First-principles data

According to r²SCAN+rVV10, the band of the Mo-C stretch of CH3 bonded to Mo (one mode per cell) at the reacting site after the step O-MoCl4* + AlMe3 → O-MoMeCl3* + AlMe2Cl (earlier: MoCl5 binds at O-H and loses Cl as HCl) on (101) surface of α-cristobalite SiO$_2$ with 4.9 Q³ silanols/nm² (1.6 nm² cell) (remark: not checked against measurements; the product may have lower forms) has an infrared intensity I$_⊥$ (per cell, field perpendicular to the surface plane) of 11 km/mol.
At the rev-vdW-DF2 level, the band of the antisymmetric N-H stretch of NH2 bonded to Si (4 modes per cell) on (NH$_2$ + H)/Si(100)-(2×1) with one pair on every dimer and all pairs oriented alike along the row (1.2 nm² cell) (remark: not checked against measurements) shows an infrared intensity I$_⊥$ (per cell, field perpendicular to the surface plane) of 3.4 km/mol.
According to r²SCAN+rVV10, the band of the O-H stretch of weakly hydrogen-bonded OH bonded to Ga (one mode per cell) at the reacting site before the step O-H* + AlMe3 → O-AlMe2* + CH4 on amorphous InGaZnO$_4$ with a surface OH density of 6.9 nm⁻² (1.2 nm² cell) (remark: not checked against measurements; one small patch, and a learned potential made the glass) has an infrared intensity I$_⊥$ (per cell, field perpendicular to the surface plane) of 0.9 km/mol.
At the rev-vdW-DF2 level, the band of the skeletal bend at CH bonded to two C and N (mixed with the rock of CH3 bonded to C; the 2nd highest in wavenumber of 3 such; one mode per cell) at the reacting site after the step SiH3(NiPr2) → SiH3* + NiPr2* on pristine Ru(0001) (1.0 nm² cell) (remark: not checked against measurements; the product may have lower forms) shows an infrared intensity I$_⊥$ (per cell, field perpendicular to the surface plane) of 0.0 km/mol.
According to r²SCAN+rVV10, the band of the umbrella of CH3 bonded to C (2 modes per cell) at the reacting site after the step AlMe2(OiPr) → AlMe(OiPr)* + Me* on pristine Mo(110) (1.1 nm² cell) (remark: not checked against measurements; the product may have lower forms) has an infrared intensity I$_⊥$ (per cell, field perpendicular to the surface plane) of 7.7 km/mol.
According to r²SCAN+rVV10, the band of the antisymmetric C-H stretch of CH3 bonded to N (the lower in wavenumber of 2 such; 4 modes per cell) at the reacting site before the step N-Hf(NH2)(NMe2)2* + NH3 → N-Hf(NH2)2(NMe2)* + HNMe2 (earlier: Hf(NMe2)4 binds at N-H and loses NMe2 as HNMe2, then NH3 replaces the grafted group's NMe2 with NH2, releasing HNMe2) on (0001) surface of β-Si$_3$N$_4$ bearing 6.0 NH$_2$ and 6.0 NH per square nanometer (1.5 nm² cell) (remark: not checked against measurements) has an infrared intensity I$_⊥$ (per cell, field perpendicular to the surface plane) of 120 km/mol.
At the r²SCAN+rVV10 level, the band of the rock of CH3 bonded to N (mixed with the antisymmetric N-C stretch of CH3 bonded to N; the 3rd highest in wavenumber of 3 such; 5 modes per cell) at the reacting site after the step SiMe2(NMe2)2 → SiMe2(NMe2)* + NMe2* on bare monoclinic HfO2(-111) (1.3 nm² cell) (remark: not checked against measurements; the product may have lower forms) shows an infrared intensity I$_⊥$ (per cell, field perpendicular to the surface plane) of 2.1 km/mol.